Computed values

Within r²SCAN, orthorhombic Li₇Sn₂ (Cmmm) is found to have a lightness (L*) of 77, an a* coordinate in CIELAB color space of -2, a CIELAB b* (+ yellow, − blue) of 4 and a C* (CIELAB color) of 4. monoclinic Sr₃Ir₂Ge₄ (C2/m) was studied in r²SCAN, where its lightness (L*) equals 70, its a* coordinate in CIELAB color space equals -2, its CIELAB b* (+ yellow, − blue) equals -1 and its C* (CIELAB color) equals 2. MgRh2Si (P4/mmm) was studied in r²SCAN, where its lightness (L*) equals 76, its a* coordinate in CIELAB color space equals 2, its CIELAB b* (+ yellow, − blue) equals 3 and its C* (CIELAB color) equals 4. Within r²SCAN, trigonal ZrTiSbP (P3̄m1) is found to have a lightness (L*) of 74, an a* coordinate in CIELAB color space of 3, a CIELAB b* (+ yellow, − blue) of -1 and a C* (CIELAB color) of 3. rhombohedral Y₈As₃TeSe₄ (R3̄m) was studied in r²SCAN+rVV10, where its lightness (L*) equals 45, its a* coordinate in CIELAB color space equals -4, its CIELAB b* (+ yellow, − blue) equals -16 and its C* (CIELAB color) equals 16. Rh2MnIn (P4/mmm) was studied in r²SCAN, where its lightness (L*) equals 75, its a* coordinate in CIELAB color space equals 1, its CIELAB b* (+ yellow, − blue) equals 3 and its C* (CIELAB color) equals 3. Within r²SCAN, SrMgSn2 (Pnma) is found to have a lightness (L*) of 78, an a* coordinate in CIELAB color space of -1, a CIELAB b* (+ yellow, − blue) of -4 and a C* (CIELAB color) of 4. Within r²SCAN, tetragonal YAu₂Al₂ (P4/nmm) is found to have a lightness (L*) of 75, an a* coordinate in CIELAB color space of 7, a CIELAB b* (+ yellow, − blue) of 4 and a C* (CIELAB color) of 8.